First-principles data

Zr2V2C3 in C2/m by PET-OMAD-S (machine-learned potential) (remark: without LO-TO splitting) → highest Γ-point phonon frequency 683 1/cm